Simulation summary

formula  case  functional  remark  result
single Al atom adsorbed on clean RuAl(110)  -  RPBE  the same calculation in r2SCAN+rVV10 missed its lab check on metal adatoms  adsorption energy referenced to the isolated gas-phase atom (negative if bound) -3.769 eV
hydroxyl-covered monoclinic ZrO2(-111) with a bridging OH density of 4.5 × 10¹⁴ cm⁻²  Hf atom (in C12H33HfN4; bonded to 4 N, and to 2 O of the surface) of reacted Hf(NEtMe)4 (turned into C12H33HfN4 (with H from the slab, on O and Zr)), 0.75 nm⁻² coverage  HSE06 ΔSCF on r2SCAN+rVV10 geometries  not checked against measurements; other products may be lower; less sure for a transition metal in a compound  chemical shift of the Hf 4f7/2 binding energy relative to hafnium bonded to 4 nitrogen atoms in gaseous tetrakis(ethylmethylamido)hafnium 0.58 eV